{"formula": "Au4AlO2", "sg": "R-3m", "xc": "DFT-r2SCAN", "shear modulus [GPa]": 41, "E [GPa]": 114}
{"formula": "CaPbI4", "sg": "C2/m", "xc": "DFT-HSE06", "calculated VBM–CBM gap [eV]": 3.41}
{"formula": "KLaCu2Sb2S6", "sg": "Pmn21", "xc": "r2SCAN+rVV10", "volume per atom [A^3/atom]": 22.3}
{"formula": "Hf2BN", "sg": "R-3m", "xc": "DFT-r2SCAN", "shear modulus [GPa]": 169, "E [GPa]": 409}